{"formula": "BaNbO6SrTi", "sg": "Pmmm, No. 47", "xc": "LAK", "DOS within ~0.2 eV of EF [states/eV per atom]": 0.231}
{"formula": "LiNbSe3", "sg": "R-3c", "case": "at 16 GPa", "xc": "r2SCAN", "remark": "doubtful", "DOS within ~0.2 eV of EF [states/eV per atom]": 0.115}
{"formula": "NbPtS4", "sg": "C2/m", "xc": "PBE+D3(BJ)", "DOS within ~0.2 eV of EF [states/eV per atom]": 0.614}
{"formula": "Co4Mn5V", "sg": "P4/mmm, No. 123", "xc": "PBEsol", "remark": "doubtful", "DOS within ~0.2 eV of EF [states/eV per atom]": 0.931, "spin polarization near EF [%]": 66.14, "largest local spin magnetic moment μ_spin [μB]": 2.793}
{"formula": "CoLuMnO4", "sg": "R3m, No. 160", "case": "biaxial ε∥ = -4.5%, (0001) plane", "xc": "PBE", "DOS within ~0.2 eV of EF [states/eV per atom]": 0.186, "spin polarization near EF [%]": -63.58, "largest local spin magnetic moment μ_spin [μB]": 3.414, "mean in-plane normal stress in the tension-positive convention [GPa]": -12.19}
{"formula": "S3TeZr2", "sg": "P3m1, No. 156", "case": "biaxial ε∥ = -3%, (0001) plane", "xc": "PBE+rVV10L", "DOS within ~0.2 eV of EF [states/eV per atom]": 0.565}
{"formula": "S4Ta3", "sg": "C2/m, No. 12", "xc": "PBE", "DOS within ~0.2 eV of EF [states/eV per atom]": 0.417}
{"formula": "N2SrZn2", "sg": "P2/m, No. 10", "case": "+1.6% strain along [100], no Poisson relaxation", "xc": "optB88-vdW", "DOS within ~0.2 eV of EF [states/eV per atom]": 0.215, "strain energy per atom [meV/atom]": 1.428, "uniaxial stress (tension positive) [GPa]": 1.965}
{"formula": "Mo3Fe3GaGe", "sg": "Pm", "xc": "r2SCAN", "DOS within ~0.2 eV of EF [states/eV per atom]": 0.493, "spin polarization near EF [%]": -6.49, "largest local spin magnetic moment μ_spin [μB]": 2.652}
{"formula": "HfN3TiZr", "sg": "I4mm, No. 107", "case": "biaxial ε∥ = +1.5%, (100) plane", "xc": "PBEsol", "DOS within ~0.2 eV of EF [states/eV per atom]": 0.352, "strain energy per atom [meV/atom]": 7.614, "mean in-plane normal stress in the tension-positive convention [GPa]": 7.451}
{"formula": "AlCNbTi", "sg": "P-6m2, No. 187", "case": "+1.6% equibiaxial strain in (0001), other strain components zero", "xc": "rSCAN", "DOS within ~0.2 eV of EF [states/eV per atom]": 0.346}
{"formula": "Al2BInN4", "sg": "P3m1, No. 156", "xc": "LDA", "DOS within ~0.2 eV of EF [states/eV per atom]": 0.145}